Calculated properties

triclinic Ag₂Hg₂P₂Se₅S₃ (No. 1); r2SCAN meta-GGA; direction-averaged hole mass m_h (harmonic mean) 0.714 mₑ; ω_max(Γ) of the simulation cell 524.2 cm^-1; enthalpy of mixing ΔH_mix from the Pc end members AgHgPS₄ and AgHgPSe₄ 1.737 meV/atom
triclinic CsSiTe₃ (No. 2); r2SCAN+D3(BJ); direction-averaged hole mass m_h (harmonic mean) 1.004 mₑ
YHfTaO6 (P42nm); r2SCAN meta-GGA; direction-averaged hole mass m_h (harmonic mean) 2.370 mₑ
monoclinic Cu₂B₂STe₃ (No. 5); r2SCAN+D3(BJ); direction-averaged hole mass m_h (harmonic mean) 0.234 mₑ